DFT-r2SCAN predicts that a neutral oxygen vacancy (V_O) in Ba8AcZn3Ta6O27 (P-31m) (in the oxygen-rich limit) has a formation energy of 5.79 eV.
DFT-HSE06 gives InZr3N2 (P6_3/mmc) a theoretical band gap of 0.00 eV.
DFT-HSE06 gives Na2SnSe2S (C2/m) a theoretical least direct gap of 1.78 eV and a theoretical band gap with spin-orbit coupling of 1.71 eV.
r²SCAN+rVV10 gives SrCa2Pb4S7 (P1) a volume of 25.5 Å³ per atom.
HSE06+D3 predicts that Y2Te3 (R-3m) has a theoretical band gap of 1.18 eV.
r²SCAN+rVV10 gives the (010) surface plane of Ba2Nb2O7 (Cmc2_1) a surface energy of 0.45 J/m².
DFT-HSE06 predicts that Mg3ZnBeTe5 (P1) (carriers: holes) has a hole mass in HSE06, in the lightest direction of 0.57 mₑ, a hole mass in HSE06, in the heaviest direction of 0.84 mₑ, an assured density-of-states mass of the holes in HSE06 of 0.82 mₑ, a complexity factor of the holes in HSE06 of 1.3, an assured complexity factor of the holes in HSE06 of 1.3 and a least vertical distance from the holes' band to the next, near its edge, in HSE06 of 0.03 eV.
DFT-r2SCAN gives NaTaPd6 (P4/mmm) a shear modulus of 65 GPa and a Young's modulus of 169 GPa.
DFT-r2SCAN gives Rb2Mg7Mo12O32 (R-3m) a volume of 12.0 Å³ per atom.
the study of a defect (r²SCAN+rVV10, along one configuration coordinate) predicts that a phosphorus-for-sulfur substitution (P_S) in Zn2Ga2S5 (C2) has a room-temperature width of the acceptor's emission band of 0.43 eV and a defect's Huang-Rhys factor of 23.1.
DFT-r2SCAN gives Sr3Rh2 (R-3) a theoretical band gap of 0.00 eV.
DFT-PBEsol gives the (001) surface plane of Zr2N (I4_1/amd) a surface energy of 1.94 J/m².